Computed values

r²SCAN+rVV10 gives a surface Rh atom (bonded to 9 Rh, and to In of the adsorbate; level with the adsorbate-free surface's top heavy atom; one of 3 alike) beside reacted InMe3 (split into CH3In (on Rh) and 2 × CH3 (on Rh)) on bare Rh(111) (coverage 1.01 per nm²) (remark: other products may be lower) a shortest bond length Rh-Rh of 2.62 Å, a longest bond length Rh-Rh of 2.75 Å and a bond length Rh-In (to the adsorbate) of 2.64 Å.